DFT results

Q: What does LAK on r2SCAN geometries give for a Zn atom (neighbours O at 1.89, 2.01, 2.01 and 2.14 Å; nearest metal Zn at 2.72 Å; 2.88 Å from the defect) at interstitial H (charge +1; as a hydroxyl; nearest metals In at 2.6 Å, In at 2.7 Å, In at 2.8 Å, Ga at 2.8 Å and Zn at 2.9 Å) in a-InGaZnO4 obtained at a quenching rate of 270 K ps⁻¹ (remark: such values missed their lab check; a learned potential made the glass; includes a lasting rearrangement of the glass)?
A: The C_Q(⁶⁷Zn) is -24.4 MHz and the η (EFG) is 0.81.